crystal  space group  functional  result
CsLi2TlTiO4  Ima2  r2SCAN+rVV10  cell volume per atom 15.6 Å³ per atom
Co3AlSi5  Imm2  r²SCAN  vF (rms) 6.17 10⁵ m/s; ωp,a 6.47 eV; intraband plasma frequency for b-axis polarisation 6.09 eV; plasma frequency for light polarized along c 5.02 eV